magnesium cobalt nickel nitride (MgCoNi2N) (space group P4/mmm) / PBEsol / stiffness matrix element C13: 117.9 GPa / stiffness matrix element C33: 379.2 GPa / stiffness matrix element C44: 81.61 GPa / maximum site-projected spin moment: 1.031 μB / Voigt-Reuss-Hill Poisson ratio ν_VRH: 0.303 / v_L (polycrystal): 6.815 km/s
Fe2Hf3Si4 (space group C2/m) / PBEsol (remark: without LO-TO splitting) / highest phonon wavenumber at q = 0 (without LO–TO splitting): 480 1/cm
ordered Ga1.5Al1.5N2P (space group P-4m2), Ge substituting for P, 1 out of 8 / PBEsol / computed occupied-unoccupied gap: 0.000 eV
(11-20)-oriented ordered AlP0.5As0.5 surface (space group P-6m2), thickness t = 9.1 Å / HSE06 (remark: doubtful: this k-mesh is coarse for a metal) / ionization potential: 5.62 eV
hafnium molybdenum oxide (HfMoO4) (space group I41/amd), Cr substituting for Mo, 1 out of 4 / r2SCAN / total spin magnetic moment of the cell: 8 μB / maximum site-projected spin moment: 2.283 μB
Zr8NO2 (space group P-3m1) / r2SCAN / formation energy per atom: -1.40 eV atom⁻¹
potassium copper selenide (KCu3Se2) (space group C2/m), Mg substituting for Cu (9-fold site), 1 out of 18 / PET-OMat-S (machine-learned potential) / substitution energy: -1.16 eV
tantalum tungsten silicide (TaWSi4) (space group P4/mmm), (101) slab, thickness t = 12.0 Å / PBEsol / computed band gap: 0.00 eV